Computed values

compound, space group, system, functional, mean radial shift ⟨Δr⟩ of the defect's first neighbours (negative if inward) [Å], largest host-atom relaxation distance [Å]
Ta₃Ir₅, "Cmmm, no. 65", "neutral antisite iridium on the tantalum sublattice (next to 10 Ir and 2 Ta), 32-atom cell", r²SCAN, -0.023, 0.158